orthorhombic Ni2Sc2Ge (Immm) by r²SCAN => R(450 nm) 48 %, R(550 nm) 47 %, R(633 nm) 50 %, R(650 nm) 51 %
orthorhombic GaRu4Ti3 (Pmmm) by r²SCAN => R(450 nm) 59 %, R(550 nm) 58 %, R(633 nm) 57 %, R(650 nm) 57 %
orthorhombic CoCrNb (Imma) by r²SCAN => R(450 nm) 60 %, R(550 nm) 62 %, R(633 nm) 62 %, R(650 nm) 61 %
cubic Rh4La3Si4 (I-43m) by r²SCAN => R(450 nm) 48 %, R(550 nm) 43 %, R(633 nm) 52 %, R(650 nm) 53 %